DFT results

Calculations on ZnLiNaSe2 (space group C2/m) with HISS yield a calculated band gap of 3.20 eV.